DFT results

Calculations on Tc2BeSi2 (space group I4/mmm) with isotropic Eliashberg theory in PBEsol yield a Tc (isotropic Migdal–Eliashberg) of 22.6 K.
With isotropic Eliashberg theory in PBEsol, we obtain for MgZrHg6 (space group Fm-3m) a Tc (isotropic Migdal–Eliashberg) of 1.0 K.
With isotropic Eliashberg theory in PBEsol, we obtain for Ti2TaAu (space group P4/mmm) a Tc (isotropic Migdal–Eliashberg) of 1.6 K.
With isotropic Eliashberg theory in PBEsol, we obtain for NbS (space group P-6m2) a Tc (isotropic Migdal–Eliashberg) of 3.0 K.
Calculations on LaAuGa (space group I41md) with isotropic Eliashberg theory in PBEsol yield a Tc (isotropic Migdal–Eliashberg) of 7.0 K.
With isotropic Eliashberg theory in PBEsol, we obtain for RhPdBe2 (space group Fm-3m) a Tc (isotropic Migdal–Eliashberg) of 0.0 K.
With isotropic Eliashberg theory in PBEsol, we obtain for KCo2As2 (space group I4/mmm) a Tc (isotropic Migdal–Eliashberg) of 0.0 K.
Calculations on HfZr2N3 (space group R-3m) with isotropic Eliashberg theory in PBEsol yield a Tc (isotropic Migdal–Eliashberg) of 3.1 K.
With isotropic Eliashberg theory in PBEsol, we obtain for IrBe2 (space group I4/mmm) a Tc (isotropic Migdal–Eliashberg) of 0.2 K.
Calculations on Zr3Ga (space group Pm-3m) with isotropic Eliashberg theory in PBEsol yield a Tc (isotropic Migdal–Eliashberg) of 0.5 K.
Calculations on La2Pt (space group Pnma) with isotropic Eliashberg theory in r2SCAN yield a Tc (isotropic Migdal–Eliashberg) of 3.5 K.
With isotropic Eliashberg theory in PBEsol, we obtain for ScSe (space group P63/mmc) a Tc (isotropic Migdal–Eliashberg) of 0.0 K.
With isotropic Eliashberg theory in PBEsol, we obtain for Pd2CuAgH2 (space group Cmmm) a Tc (isotropic Migdal–Eliashberg) of 0.1 K.
With isotropic Eliashberg theory in PBEsol, we obtain for PbSnTa2S4 (space group P-3m1) a Tc (isotropic Migdal–Eliashberg) of 0.0 K.
With isotropic Eliashberg theory in PBEsol, we obtain for D022 HfAl3 (space group I4/mmm) a Tc (isotropic Migdal–Eliashberg) of 0.0 K.
With isotropic Eliashberg theory in PBEsol, we obtain for IrAl3 (space group Pm-3n) a Tc (isotropic Migdal–Eliashberg) of 0.0 K.
With isotropic Eliashberg theory in PBEsol, we obtain for tetragonal GeP a Tc (isotropic Migdal–Eliashberg) of 0.0 K.
With isotropic Eliashberg theory in PBEsol, we obtain for Ti3NbPb2C2 (space group P3m1) a Tc (isotropic Migdal–Eliashberg) of 2.6 K.
With isotropic Eliashberg theory in r2SCAN, we obtain for Nb6SnSb (space group Pm-3) a Tc (isotropic Migdal–Eliashberg) of 20.2 K.
With isotropic Eliashberg theory in PBEsol, we obtain for Y4SiAs2Br (space group I4/mmm) a Tc (isotropic Migdal–Eliashberg) of 0.0 K.
With isotropic Eliashberg theory in PBEsol, we obtain for CsCl-type RuSi a Tc (isotropic Migdal–Eliashberg) of 0.0 K.
With isotropic Eliashberg theory in PBEsol, we obtain for HfHgBi (space group P4/nmm) a Tc (isotropic Migdal–Eliashberg) of 0.0 K.
Calculations on Ti4Mo2ZnGe (space group P4/mmm) with isotropic Eliashberg theory in PBEsol yield a Tc (isotropic Migdal–Eliashberg) of 0.0 K.
With isotropic Eliashberg theory in PBEsol, we obtain for Sc3TlN (space group Pm-3m) a Tc (isotropic Migdal–Eliashberg) of 0.0 K.
Calculations on CaRh2Ge2 (space group I4/mmm) with isotropic Eliashberg theory in PBEsol yield a Tc (isotropic Migdal–Eliashberg) of 0.0 K.
As measured, Ti2InN (P63/mmc) has a superconducting temperature of 7.3 K (Cr2AlC type, polycrystal, resistivity). With isotropic Eliashberg theory in r2SCAN, we obtain for Ti2InN MAX phase a Tc (isotropic Migdal–Eliashberg) of 1.0 K.
With isotropic Eliashberg theory in PBEsol, we obtain for Zr2Ge (space group I4/mcm) a Tc (isotropic Migdal–Eliashberg) of 0.0 K.
Calculations on Ni3In2Se2 (space group R-3m) with isotropic Eliashberg theory in PBEsol yield a Tc (isotropic Migdal–Eliashberg) of 0.0 K.
With isotropic Eliashberg theory in PBEsol, we obtain for Ba2PtAu (space group Amm2) a Tc (isotropic Migdal–Eliashberg) of 0.0 K.
With isotropic Eliashberg theory in PBEsol, we obtain for MgGa2 (space group Imma) a Tc (isotropic Migdal–Eliashberg) of 4.4 K.
With isotropic Eliashberg theory in PBEsol, we obtain for LuCd2 (space group P6/mmm) a Tc (isotropic Migdal–Eliashberg) of 0.2 K.
Calculations on LiLuHg6 (space group P-6m2) with isotropic Eliashberg theory in PBEsol yield a Tc (isotropic Migdal–Eliashberg) of 1.1 K.